Calculated properties

At the PBEsol level, a random distribution of C on the N sublattice of hafnium nitride (Fm-3m) (5.8 defects per 100 lattice sites, i.e. 12% of the N sublattice) shows a typical C–C nearest-neighbor distance of 3.20 Å, a typical nearest-neighbor distance from C to N of 3.18 Å, a typical nearest-neighbor distance from C to Hf of 2.23 Å, a typical N–N nearest-neighbor distance of 3.16 Å, a typical nearest-neighbor distance from N to Hf of 2.24 Å and a typical Hf–Hf nearest-neighbor distance of 3.17 Å.
At the RPBE//rev-vdW-DF2 level, layer of N adatoms on the Si-terminated (111) surface of CoSi2 (surface cell area 1.12 nm²) (remark: not checked against measurements) shows an average formation energy per adsorbate at a coverage of 0.9 nm⁻², relative to gas-phase N2 of 0.96 eV.